DFT results

Calculations on a carbon interstitial defect in monoclinic arsenic(III) selenide (P2_1/c) with r2SCAN+rVV10 yield a distance from the C atom to its nearest neighbour, Se (charge +2) of 1.83 Å, a distance from the C atom to its nearest neighbour, Se (charge 0) of 1.78 Å, a distance from the C atom to its nearest neighbour, Se (charge -1) of 1.83 Å and a distance from the C atom to its nearest neighbour, As (charge -2) of 1.87 Å.